Simulation summary

We ran r2SCAN+rVV10 on C2H2 adsorbed on single-layer MoS2 without a substrate (coverage 0.72 per nm², intact) (remark: some Bader basins are ill defined) and found that its total Bader charge summed over the adsorbate atoms, net of nuclear charge is 0.01 e. When RuH(PF3)4/Ru(0001) is calculated with rev-vdW-DF2 (remark: a bond is so stretched that an adsorbate may be little more than its pieces; some starts fell apart, so it may be short-lived), the q_Bader(ads) is -0.89 e, the work-function difference between the surface with and without the adsorbate, one adsorbate per 1.59 nm² is 0.36 eV and the ω_max of the adsorbate (harmonic) is 914 cm^-1. When 2,2,6,6-tetramethyl-3,5-heptanedione (enol) adsorbed on amorphous HfO2 with 6.7 OH per nm² (coverage 0.42 per nm², intact) is calculated with r2SCAN+rVV10 (remark: one small patch, and a learned potential made the glass), the total Bader charge summed over the adsorbate atoms, net of nuclear charge is -0.02 e and the adsorption-induced vacuum level shift is -0.45 eV. We ran rev-vdW-DF2 on MoCl5 adsorbed on Mo(110) with an H precoverage of 5.3 nm⁻² (1.12 nm² cell) (remark: it may split as it lands) and found that its q_Bader(ads) is -1.80 e, its work function shift upon adsorption is 0.56 eV and its ω_max of the adsorbate (harmonic) is 345 cm^-1. When surface-bound SiH2I on silicon-terminated TaSi2(10-12) is calculated with rev-vdW-DF2, the q_Bader(ads) is -0.32 e, the work-function difference between the surface with and without the adsorbate, one adsorbate per 1.53 nm² is -0.04 eV and the ω_max of the adsorbate (harmonic) is 2158 cm^-1. We ran rev-vdW-DF2 on SiI2N(CH3)2 adsorbed on Si-terminated Mo3Si(110) (remark: some starts fell apart, so it may be short-lived) and found that its q_Bader(ads) is -0.28 e, its work-function difference between the surface with and without the adsorbate, one adsorbate per 1.35 nm² is -0.39 eV and its ω_max of the adsorbate (harmonic) is 3014 cm^-1. We ran r2SCAN+rVV10 on H2O on TiN(111) capped by 1 ML O in the N lattice sites of the next layer (coverage 1.08 per nm², intact) (remark: an idealized termination) and found that its total Bader charge summed over the adsorbate atoms, net of nuclear charge is 0.08 e and its Δφ upon adsorption is -0.92 eV. When (benzene)(1,3-cyclohexadiene)ruthenium adsorbed on α-cristobalite SiO2(101) with 2.4 OSiMe3 and 2.4 OH per nm² (coverage 0.61 per nm², intact) is calculated with r2SCAN+rVV10 (remark: one of several forms of this termination), the total Bader charge summed over the adsorbate atoms, net of nuclear charge is 0.00 e and the adsorption-induced vacuum level shift is -0.08 eV. When RhCl/Rh(211) is calculated with rev-vdW-DF2, the q_Bader(ads) is -0.28 e, the work-function difference between the surface with and without the adsorbate, one adsorbate per 1.07 nm² is -0.03 eV and the ω_max of the adsorbate (harmonic) is 251 cm^-1. We ran r2SCAN+rVV10 on Ga(NMe2)3 adsorbed on hydroxylated β-Ga2O3(010), with 5.8 terminal OH and 5.8 bridging OH per nm² (coverage 0.73 per nm², intact) (remark: at best metastable, as a reacted form is lower in r2SCAN+rVV10) and found that its total Bader charge summed over the adsorbate atoms, net of nuclear charge is 0.14 e and its adsorption-induced vacuum level shift is -0.23 eV. We ran rev-vdW-DF2 on Ir(cyclo[CH2CHCHCHCHCH]) adsorbed on Ir(111) and found that its q_Bader(ads) is 0.36 e, its work-function difference between the surface with and without the adsorbate, one adsorbate per 1.03 nm² is -1.43 eV and its ω_max of the adsorbate (harmonic) is 3104 cm^-1. When Ti(CH3)2Cp2 adsorbed on Si-terminated C54-TiSi2(111) precovered with 8.8 Si per nm² (1.82 nm² cell) is calculated with rev-vdW-DF2 (remark: a pose with a barely broken bond is lower; an adsorbed state may be short-lived; the search may have missed a lower arrangement of the layer), the q_Bader(ads) is -0.04 e, the work function shift upon adsorption is 0.05 eV and the ω_max of the adsorbate (harmonic) is 3162 cm^-1.